Computed values

We ran rVV10 on a neutral Al-on-Pt antisite in CoPt2Al4 [R-3m] (28-atom cell) and found that its average DOS within approximately ±0.4 eV of the Fermi level is 0.358 states/eV per atom.
When a (110)-oriented PbCO2Cl surface [C2/m] (4.1 Å thin film) is calculated with hybrid DFT (HSE06), the calculated direct band gap is 4.894 eV.
When a neutral Ti-site vacancy (v_{Ti}) (site 3 of 3) in V2Ti3CN4 [I4mm] (vs. pure elements, 50 atoms/cell) is calculated with DFT-PBEsol, the defect formation energy is 4.2 eV.
We ran revM06 on Se substituting for Te (SeTe) in Cd3BeTe4 [P-43m] (site fraction 1/16) and found that its calculated max. energy gap near EF is 3.444 eV and its calculated energy separation between the highest filled and lowest empty states is 3.444 eV.